r2SCAN predicts that rhombohedral Ag2In2SeSTe2 (space group #160) (1 + 1 superlattice) has a density of 5.547 g/cm³, a mean distance to the nearest neighbour of 2.675 Å, a lattice constant a of 4.430 Å, a lattice constant c of 42.89 Å, a mean distance from Se to its 4 nearest neighbours of 2.746 Å and a mean distance from S to its 4 nearest neighbours of 2.660 Å.